According to HSE06, Ca2TaMoO6 (calcium tantalum molybdenum oxide) (P21/c) has a calculated band-gap energy of 2.35 eV.
At the r²SCAN+rVV10 level, RbLiPuTe3 (rubidium lithium plutonium telluride) (Cmcm) shows an average net Bader charge per Rb atom of 0.80 e, an average net Bader charge per Li atom of 0.86 e, an average net Bader charge per Pu atom of 1.63 e and an average net Bader charge per Te atom of -1.10 e.
According to r²SCAN+U, RbUBr4 (C2/c) has a minimum U–Br interatomic distance of 3.03 Å and a minimum Rb–Br interatomic distance of 3.53 Å.
At the r²SCAN+rVV10 level, AuSbSe (Cm) shows a single-crystal elastic constant C11 of 33.2 GPa, a single-crystal elastic constant C12 of 24.0 GPa, a single-crystal elastic constant C13 of 27.5 GPa, a single-crystal elastic constant C22 of 128 GPa, a single-crystal elastic constant C23 of 51.1 GPa and a single-crystal elastic constant C33 of 78.4 GPa.